[Co(OH)2(H2O)4]⁺ dissolved in water, octahedral, S = 0 | B3LYP-D4/C-PCM with no outer waters | bond length from Co to hydroxide: 1.843 Å | shortest bond length from Co to water: 1.939 Å | longest bond length from Co to water: 2.000 Å